* C$_{14}$H$_{22}$O$_{8}$P$_{2}$S$_{2}$ (P$\bar{1}$): r²SCAN+rVV10 shifted to the HSE06 gap long-wavelength refractive index 1.74, optical dielectric constant 3.03, real part of the complex refractive index at 589 nm 1.79, zero-frequency electronic birefringence Δn(0) 0.249, birefringence at a wavelength of 589 nm 0.295, constringence 21
* C20H24As2Cl2O4S4 (P-1): r²SCAN+rVV10 shifted to the HSE06 gap long-wavelength refractive index 1.90, optical dielectric constant 3.62, real part of the complex refractive index at 589 nm 1.97, zero-frequency electronic birefringence Δn(0) 0.163, birefringence at a wavelength of 589 nm 0.189, constringence 17
* Sr2Te3O8 (C2/c): r²SCAN shifted to the HSE06 gap long-wavelength refractive index 1.74, optical dielectric constant 3.04, real part of the complex refractive index at 589 nm 1.78, zero-frequency electronic birefringence Δn(0) 0.100, birefringence at a wavelength of 589 nm 0.112, constringence 30
* Mg$_{2}$NbVO$_{6}$ (R3): r²SCAN+U shifted to the HSE06 gap long-wavelength refractive index 2.09, optical dielectric constant 4.35, real part of the complex refractive index at 589 nm 2.16, zero-frequency electronic birefringence Δn(0) 0.025, birefringence at a wavelength of 589 nm 0.025, constringence 17